Calculated properties

HSE06 hybrid DFT run on BNbO4 [F-43m] finished: computed electronic band gap = 6.19 eV
DFT (PBEsol) run on β-tellurium trioxide, Ru dopant on a Te site (Ru_Te), 1/8 substitution (remark: doubtful: two programs disagree under PBEsol) finished: substitution energy = 1.17 eV
TASK run on Rb2CdPb [#63], Bi dopant on a Pb site (Bi_Pb), 1/8 substitution finished: computed maximum gap around the Fermi energy = 0.588 eV, computed energy gap between occupied and unoccupied states = 0.000 eV
PBEsol+DMFT run on Fe3AuO [Cmcm], B substituting for O, 1 in 6 finished: long-time d-shell moment in the paramagnet (maximum over sites) = 2.853 Bohr magnetons, maximum instantaneous local moment of a d shell = 2.982 Bohr magnetons
HSE06 hybrid DFT run on Ca3Mg4 [#176], (10-10) facet, 8.1 Å thick film (remark: doubtful: it includes the strain energy of another functional's geometry) finished: surface energy = 0.57 J/m^2
HSE06 hybrid DFT run on cubic RhBaRbF₆ [F4̄3m], K dopant on a Rb site, 1 in 4 finished: computed maximum gap around the Fermi energy = 4.639 eV, computed energy gap between occupied and unoccupied states = 4.639 eV
rVV10 run on SiBiTe3 [#148], freestanding sheet, 2 monolayers finished: electron band mass = 0.11 m₀
r2SCAN meta-GGA run on Pd2Pt3Ni2 [#42] finished: computed electronic band gap = 0.00 eV
vdW-DF2 run on Cu14AlSn [Amm2], neutral B interstitial, 48-atom cell finished: DOS within ~0.4 eV of E_F = 0.285 states/eV per atom
HSE06 hybrid DFT run on Al3NPAs [#1] finished: computed energy gap between occupied and unoccupied states = 0.140 eV
vdW-DF run on V2WRh [#123] finished: DOS within ~0.4 eV of E_F = 1.104 states/eV per atom
DFT (PBEsol) run on Hf6CuZn5 [#71], (001) facet, 6.9 Å thick film finished: electron work function = 4.42 eV